DFT results

FeSi (P6$_{3}$/mmc), wurtzite-type initial configuration by r²SCAN (remark: doubtful: it includes the strain energy of another functional's geometry) -> relative total energy (P213 phase taken as zero) 655.0 meV per atom
SrPtPb (P6$_{3}$/mmc) by WC (remark: doubtful: it includes the strain energy of another functional's geometry) -> relative total energy (P213 phase taken as zero) -53.51 meV per atom
CoAl (R-3m) by MS2 (remark: doubtful: it includes the strain energy of another functional's geometry) -> relative total energy (P213 phase taken as zero) 190.6 meV per atom
RuGe (P6$_{3}$/mmc), wurtzite-type initial configuration by RPA@r2SCAN -> relative total energy (P213 phase taken as zero) 628.2 meV per atom